Computed values

We ran transition-state theory on rev-vdW-DF2//r2SCAN+rVV10 on the reaction C2H5O* + H2O → EtOH + OH* at a full inhibitor layer of ethanol (bound by EtOH + OH* → C2H5O* + H2O; 3.4 per nm²) on amorphous MoO3 surface bearing 4.1 OH groups per square nanometer, a model of the native oxide on Mo metal (1.46 nm² cell, gas at 10 Pa) (remark: r2SCAN+rVV10 missed its lab check on layers' densities and losses; one patch of a glass that a learned potential made; the loss may only thin the layer) and found that its log10 of net reaction events per site per second at 150 °C, disregarding competing reactions is -3.4, its log10 of net reaction events per site per second at 250 °C, disregarding competing reactions is -2.7, its log10 of net reaction events per site per second at 350 °C, disregarding competing reactions is -2.2 and its log10 of net reaction events per site per second at 450 °C, disregarding competing reactions is -1.8.

When the reaction O-H* + TiBr4 → O-TiBr3* + HBr at a full inhibitor layer of (dimethylamino)trimethylsilane (bound by SiMe3(NMe2) + H* → SiC3H9* + C2H7N; 2.8 per nm²), less one molecule per cell, on amorphous SiO2 with 4.1 OH per nm² (1.45 nm² cell) is calculated with r2SCAN+rVV10 (remark: not checked against measurements; one patch of a glass that a learned potential made; the slab has a lower form), the ETS − E(separated reactants) is 0.32 eV, the activation barrier relative to the adsorbed state is 0.82 eV, the transition-state destabilization by the inhibitor (positive if raised), inhibited minus uninhibited surface at their respective best sites is 0.55 eV, the reaction energy before product desorption, relative to the separated reactants is -0.11 eV and the overall reaction energy, separated reactants to separated products is 0.24 eV.